Simulation summary

[DFT (r2SCAN)] CoCuGa [P2/m, monoclinic]: atomic volume = 11.7 Å³/atom